Simulation summary

According to an optimally tuned hybrid with spin-orbit coupling, RbTaF6 (space group R-3) has a theoretical band gap of 11.58 eV.

At the r2SCAN+rVV10 level, Cr2BaRb2O8 (space group No. 166) shows a density of 4.27 g/cm³, an energy above competing phases of -17 meV/atom and a cohesive energy of 5.04 eV/atom.

According to r2SCAN+U, NiFe2SbO6 (space group P1) has a volume of 10.7 Å³/atom.

At the r²SCAN level, rock-salt BiLu (space group No. 225) shows a net moment of 0.00 μB/atom.